{"formula": "monoclinic lanthanum vanadium oxide (La5V2O12)", "sg": "#5", "xc": "HSE06 hybrid DFT", "sizes of the largest moments within atomic spheres (V) [μB]": 0.76}
{"formula": "rhombohedral silver manganese tin chloride (Ag2MnSnCl6)", "sg": "#148", "xc": "HSE06 hybrid DFT", "sizes of the largest moments within atomic spheres (Mn) [μB]": 4.50}
{"formula": "Ba5Ti4MoO15", "sg": "Cmmm", "xc": "HSE06 hybrid DFT", "sizes of the largest moments within atomic spheres (Mo) [μB]": 1.01}
{"formula": "trigonal calcium yttrium iridium oxide (CaYIrO6)", "sg": "#163", "xc": "HSE06 hybrid DFT", "sizes of the largest moments within atomic spheres (Ir) [μB]": 0.80, "sizes of the largest moments within atomic spheres (O) [μB]": 0.12}
{"formula": "monoclinic rubidium uranium chloride (Rb3UCl6)", "sg": "#14", "xc": "HSE06 hybrid DFT", "sizes of the largest moments within atomic spheres (U) [μB]": 2.72}
{"formula": "C12H14CuO7P2", "sg": "C2/c", "xc": "HSE06 hybrid DFT", "sizes of the largest moments within atomic spheres (Cu) [μB]": 0.80}
{"formula": "Li2AgP2O7", "sg": "C2/c", "xc": "HSE06 hybrid DFT", "sizes of the largest moments within atomic spheres (Ag) [μB]": 0.54}
{"formula": "monoclinic Fe2NiO8P2", "sg": "#14", "xc": "HSE06 hybrid DFT", "sizes of the largest moments within atomic spheres (Fe) [μB]": 3.45, "sizes of the largest moments within atomic spheres (Ni) [μB]": 1.73}
{"formula": "Sr4Ti3TaO12", "sg": "Im-3m", "xc": "HSE06 hybrid DFT", "sizes of the largest moments within atomic spheres (Ti) [μB]": 0.19}
{"formula": "SnV2Br6", "sg": "C2/m", "xc": "HSE06 hybrid DFT", "sizes of the largest moments within atomic spheres (V) [μB]": 2.60}
{"formula": "rhombohedral zinc manganese titanium oxide (ZnMnTi2O6)", "sg": "#146", "xc": "HSE06 hybrid DFT", "sizes of the largest moments within atomic spheres (Mn) [μB]": 4.17}
{"formula": "Ba3Cr2SbO9", "sg": "Ama2", "xc": "HSE06 hybrid DFT", "sizes of the largest moments within atomic spheres (Cr) [μB]": 2.12, "sizes of the largest moments within atomic spheres (O) [μB]": 0.17}